formula; theory; result
CH3C(CH2)C(CH2)(CH3)O adsorbed on the Ru(0001) surface; rev-vdW-DF2; "adsorbate net charge from Bader charge analysis -0.86 e; work function change upon adsorption at one adsorbate per 1.02 nm² -0.74 eV; highest unscaled harmonic adsorbate frequency ω_max 3032 cm⁻¹"
atomic Al adsorbed on Mo(111); rev-vdW-DF2; "adsorbate net charge from Bader charge analysis 0.37 e; work function change upon adsorption at one adsorbate per 1.2 nm² 0.06 eV; highest unscaled harmonic adsorbate frequency ω_max 267 cm⁻¹"